With DFT-r2SCAN, we obtain for an interstitial silver atom in HZO [P-1] (an ordered alloy) a silver Bader net charge at a total defect charge of +3 of 1.07 e, a silver Bader net charge at a total defect charge of +2 of 0.82 e, a silver Bader net charge at a total defect charge of +1 of 0.53 e and a silver Bader net charge at a total defect charge of -1 of -0.21 e.
With LAK on r²SCAN geometries, we obtain for a Zn atom (neighbours O at 1.91, 1.99 and 2.11 Å; H at 1.63 Å; nearest metal Zn at 2.67 Å; 1.63 Å from the defect) at an O vacancy holding one H (charge +1; as H on metal; the missing O was bonded to 1 In and 3 Zn; nearest metals Zn at 1.9 Å, Zn at 1.9 Å, In at 2.4 Å, Zn at 2.8 Å and In at 3.0 Å) in amorphous InZnO_x (In/Zn = 1/2) (remark: such values missed their lab check; a learned potential made the glass; includes a lasting rearrangement of the glass) a ⁶⁷Zn quadrupolar coupling constant C_Q of 22.0 MHz and a η_Q of 0.60.
Calculations on the reaction OH* + EtOH → OEt* + H2O (surface group's replacement) on amorphous InGaZnO4 with a surface OH density of 6.9 nm⁻² (1.16 nm² cell) with r²SCAN+rVV10 (remark: one patch of a glass that a learned potential made) yield a TS bond length of the new H-O bond of 1.02 Å, a TS bond length of the new Ga-O bond of 1.97 Å, a saddle-point distance R(O···H) of the bond broken in the reaction of 1.63 Å and a saddle-point distance R(Ga···O) of the bond broken in the reaction of 1.91 Å.
Calculations on an O atom (bonded to 2 Si at 1.60 to 1.63 Å with an angle of 143°; 2.6 Å from the defect's centre; 1.3 Å into the Si0.5Ge0.5 from the interface) at interstitial H (charge +1; 1.8 Å into the Si0.5Ge0.5 from the interface) in a stack of SiO2 on (001)-oriented Si0.5Ge0.5 strained to match the silicon lattice with PBEsol ΔSCF on HSE06 geometries (remark: atoms' shifts narrowly missed their lab check; one small model of the interface; the alloy is an ordered stand-in; includes a wider rearrangement of the stack; a final state kept from drawing electrons into an empty level; includes this model's interface dipole) yield an O 1s CLS vs. mean BE inside defect-free a-SiO2 of -0.87 eV, an O 1s core-level shift in the initial-state approximation, relative to the average for atoms inside the amorphous SiO2 in the absence of the defect of 0.44 eV and an O 1s CLS, screening part (ref. mean line inside defect-free a-SiO2) of -1.31 eV.
With HSE06 on r²SCAN geometries, we obtain for an O atom (bonded to 2 Ga and 1 Zn; 3.21 Å from the defect) at an O vacancy (charge 0; the missing O was bonded to 3 Ga; nearest metals Ga at 1.5 Å, Ga at 1.6 Å, Ga at 2.8 Å, Ga at 3.1 Å and Ga at 3.7 Å) in amorphous GaZnO_x (Ga/Zn = 5/1) (remark: such values missed their lab check; a learned potential made the glass; the sign means little, as η is near 1) a NQCC C_Q for ¹⁷O of 5.45 MHz.
With rev-vdW-DF2 with spin-orbit coupling, we obtain for a monolayer of MgBr2 stacked on an identically oriented HfSe2 monolayer in the AbC BcA arrangement (sites lettered from the bottom, anions in capitals, strained to a common lattice) (remark: not checked against measurements) an E_v(Γ) vs. top-surface vacuum level of -5.482 eV, a wavefunction weight on layer 1 from the bottom at the valence band edge E_v of 100 %, a wavefunction weight on layer 2 from the bottom at the valence band edge E_v of 0.00 %, an E_CBM at M w.r.t. the vacuum above the top surface of -5.061 eV, a proportion of the conduction-band-edge state localised in layer 1 from the bottom of 100 % and a proportion of the conduction-band-edge state localised in layer 2 from the bottom of 0.00 %.
With r²SCAN+rVV10//rev-vdW-DF2, we obtain for the reaction Al(CH3CH(CH2)CH3)3* → Al(CH3CH(CH2)CH3)2* + CH3CH(CH2)CH3* on Al/Sc-terminated Al3Sc(111) precovered with 6.9 Cl per nm² (2.03 nm² cell) (remark: the same calculation in rev-vdW-DF2 missed its lab check on clean surfaces' barriers; the layer rearranges into a higher form than its reference, and a lower one may exist; any barrier to entering the layer is left out) a transition-state energy relative to the gas-phase reactant of 0.02 eV.
Calculations on an intermediate of the gas-phase ligand exchange Rh(acac)(cod) + AlH(CH3)2 → RhH(cod) + Al(acac)(CH3)2 (singlet, with both the old and the new bonds; acac: acetylacetonate, cod: 1,5-cyclooctadiene) with PBE0-D3(BJ)//ωB97X-D3(BJ) (remark: not checked against measurements) yield a relative enthalpy at 298 K (vs. separated reactants) of -144.7 kJ mol⁻¹.
With optB88-vdW on rev-vdW-DF2 geometries, we obtain for an ordered monolayer of the amine C8H19N (R-NH2 → RNH2*, R = octyl) on bare (001) face of tetragonal W2N adopting the β-Mo2N structure (3.64 molecules per nm², 2 per cell) (remark: this kind of calculation missed its lab check; such changes were mostly too negative; noisy by about 0.05 eV) a work function change upon coating of -2.23 eV.
With DFT-r2SCAN, we obtain for Cd on Si's site in Ni3Si [Pm-3m] a Cd Bader charge of 0.26 e, a Cd magnetic moment of 0.02 Bohr magnetons, a V_rel of 8.5 Å3 and a shortest Cd-Ni interatomic distance of 2.55 Å.
Calculations on InGaZnO4 (R3m) with Sn on 4% of the Zn sites (4.9×10²⁰ cm⁻³) (crystal with Ga and Zn in separate layers, periodic array of neutral dopants, at the undoped r2SCAN lattice, no spin-orbit coupling) with DFT-r2SCAN (remark: not checked against measurements) yield a number of free electrons per dopant atom of 2.
With HISS, we obtain for an O vacancy near the interface of SiO2 on the ±c polar faces of 4H-SiC (5.0 Å into the amorphous SiO2 from interface 1, the Si face, (0001), of 4H-SiC against SiO2) (remark: one site in one model; a metastable level in HSE06; the same calculation in HSE06 missed its lab check) a trap energy E_T − E_V for the +2/+1 transition, with E_V of 4H-SiC of 1.04 eV.
With HSE06 ΔSCF on r²SCAN geometries, we obtain for a Ga atom (neighbours O at 1.90, 1.90, 1.90 and 2.14 Å; H at 1.68 Å; nearest metal Zn at 2.85 Å; 1.68 Å from the defect) at interstitial H (charge -1; as H on metal; nearest metals Ga at 1.7 Å, Zn at 1.9 Å, Zn at 2.6 Å, Ga at 3.1 Å and Ga at 3.3 Å) in amorphous In-Ga-Zn-O (In:Ga:Zn = 1:4:1) (remark: not checked against measurements; a learned potential made the glass; usually not the lowest form at this charge; without the cell's charged background, about 0.2 eV higher per unit of positive charge) a ΔBE(Ga 2p) relative to the Ga mean in the defect-free film of -0.05 eV.
Calculations on the mean line of the regular O atoms 3 to 5.5 Å from the metal in the amorphous Al2O3 in a stack of a-Al2O3 with Pt(111) top and bottom electrodes with PBEsol on r²SCAN geometries (remark: one small model of the interface) yield a σ of the initial-state O 1s core-level shifts over atoms of 0.48 eV.
Calculations on indium incorporated on the germanium sublattice in Ge4SeS3 [P-1] (an ordered alloy, on the 2i site with 3 S neighbours at a mean 2.44 Å, in the growth that favours it most, with chemical potentials relative to the elements of -1.13 eV for In and 0 eV for Ge) with r²SCAN+rVV10 with HSE06 band edges (remark: not checked against measurements) yield a defect formation energy at the valence band maximum (q = 0) of 0.88 eV, a defect formation energy at the valence band maximum (q = -1) of 1.49 eV and a formation energy with the Fermi level at midgap of 0.68 eV.
With DFT-PBEsol, we obtain for the band of the rock of CH3 bonded to Ga (mixed with the motion of the slab's own bonds; 4 modes per cell) at the reacting site after the step O-SiMe3* + GaMe3 → O-GaMe2* + SiMe4 (earlier: SiMe3(NMe2) binds at O-H and loses NMe2 as HNMe2) on hydroxylated (101) face of α-cristobalite SiO2 with 4.9 OH nm⁻² present as single silanols (1.6 nm² cell) (remark: not checked against measurements; the product may have lower forms; less sure, as it couples to atoms that were held) an out-of-plane IR intensity per cell of 58 km/mol.
With harmonic transition-state theory on r²SCAN+rVV10//rev-vdW-DF2, we obtain for the surface reaction CH2C* + O* ⟶ CHC* + OH* on the Rh(100) slab (remark: the same calculation in rev-vdW-DF2 missed its lab check on barriers) a log10 of the forward rate constant in site⁻¹ s⁻¹ at 200 °C and unit coverages of 4.0, a log10 of the forward rate constant in site⁻¹ s⁻¹ at 300 °C and unit coverages of 5.5, a log10 of the forward rate constant in site⁻¹ s⁻¹ at 400 °C and unit coverages of 6.6 and a log10 of the reverse rate coefficient in s⁻¹ per surface site at 300 °C, for unit coverages of the reacting species of 3.7.
Calculations on polar o-phase Hf0.5Zr0.5O2 (Pca21, No. 29) with S at an anion-site fraction of 6.25% (stress-free, one quasi-random Hf16Zr16O60S4 cell, uniform polarization reversal with the polar and spacer layers swapping roles) with HSE06 on r²SCAN+rVV10 geometries (remark: not checked against measurements; may be too low, as this method's own top may lie elsewhere) yield a polarisation switching barrier of 81.1 meV per formula unit.
Calculations on an N vacancy near the interface of SiO2 on Si3N4 (1.1 Å into the amorphous SiO2 from interface 1, at a site bonded to 3 Si, Fermi level at the VBM of amorphous Si3N4, against N2 molecules) with DFT-r2SCAN (remark: one site in one model; the defect moves or rebonds away from this site; its rebonding leaves an atom further out short of a bond; not converged with the cell's size; not checked against measurements) yield a ΔH_f (q = 0) of 2.69 eV.
With r²SCAN on HSE06 geometries, we obtain for a pair made of an interstitial hydrogen atom and germanium incorporated on the lanthanum sublattice in A-lanthanum oxide (charge +1, spin 1/2, about Cs symmetry, nucleus: La with 7 O at 2.34 to 2.68 Å, 3.46 Å from the atom with the most spin, mean of 2 alike) (remark: this charge is never the stable one; the isotropic part lacks core polarization) an A_iso(¹³⁹La) of 17.5 MHz and a ¹³⁹La dipolar hyperfine term A_dip (A∥ = A_iso + 2A_dip) of 0.88 MHz.
With r²SCAN+rVV10, we obtain for the reaction W(CO)5* → W(CO)4* + CO* (further dissociation; following W(CO)6 → W(CO)5* + CO*; the grafted W is bonded to three Al of the surface) on adsorbate-free Al(111) (1.10 nm² cell) a transition-state interatomic distance of the W–C bond broken in the reaction of 2.80 Å and a lower bound on ν_imag at the transition state of 100 cm⁻¹.
With DFT-r2SCAN, we obtain for a pair made of a vacancy on the nitrogen sublattice and phosphorus incorporated on the silicon sublattice in β-silicon nitride [P6_3/m] (on the N site with 3 Si neighbours at a mean 1.74 Å, net spin 0 μB at charge -2 and 1 μB at charge -3) (remark: it has rearranged away from the named sites; such values missed their lab check) an emission bandwidth at 0 K for hole capture by a center of charge -3 of 0.41 eV.
With DFT-r2SCAN, we obtain for an O atom (bonded to 3 Ga; 3.73 Å from the defect) at an O vacancy (charge +2; the missing O was bonded to 4 Ga; nearest metals Ga at 2.2 Å, Ga at 2.3 Å, Ga at 3.1 Å, Ga at 3.1 Å and Ga at 3.1 Å) in amorphous In-Ga oxide (In:Ga = 1:5) (remark: such values missed their lab check; a learned potential made the glass; includes a lasting rearrangement of the glass) a NQCC C_Q for ¹⁷O of 4.78 MHz and a η_Q of 0.41.
With ωB97M-V/SMD//B3LYP-D4 with 12 explicit outer waters, we obtain for the reaction [Co(H2O)6]³⁺ + C3H3N2⁻ ⇌ [Co(C3H4N2)(OH)(H2O)4]²⁺ + H2O in aqueous solution (ligand, in any protonation state: imidazole) (remark: this method missed its lab check; the method's mean absolute error on like measurements is 2.5 log units) a log10 K_assoc at T = 25 °C of 22.4 and a standard free energy of reaction (ΔG°_r, 25 °C) of -128.1 kJ mol⁻¹.